DFT results

WOF4* on Si-terminated tetragonal WSi2(112) with O* preadsorbed at 12.1 nm⁻² (supercell area of 1.24 nm²) was studied in rev-vdW-DF2 (remark: the surface itself rearranges; an adsorbed state may be short-lived; it may split as it lands; may include a further rebuilding of the surface), where its smallest bond length between F of the adsorbate and Si of the surface equals 1.74 Å, its longest tungsten-fluorine bond length in the adsorbate equals 2.19 Å and its r(W–O) within the adsorbate equals 1.68 Å.